Calculated properties

tetragonal GaIn2Mg5 (space group I4/mcm, no. 140), (321) face; LDA; E_vac − EF 3.97 eV
cubic Al2RhRu (space group Fm-3m, no. 225), (111) face; PBEsol; E_vac − EF 4.82 eV